orthorhombic CdSiAsP (I2_12_12_1) by HSE06 with spin-orbit coupling where it matters, at 300 K → density-of-states mass of the holes in HSE06 0.37 mₑ
monoclinic Ti6In2O (C2/m) by r2SCAN → density 6.03 g/cm³, energy above competing phases -31 meV/atom, cohesive energy 4.81 eV/atom, states at Fermi level 0.47 per eV per atom
rhombohedral La4Pt3 (R-3c) by phonons alone in r²SCAN, at 300 K → mean free path of electrons at 300 K in r2SCAN 2.0 nm
monoclinic Y4GaTe3 (P2/c) by r²SCAN+rVV10 → density 5.89 g/cm³, energy above competing phases -3 meV/atom, cohesive energy 4.92 eV/atom, states at Fermi level 0.30 per eV per atom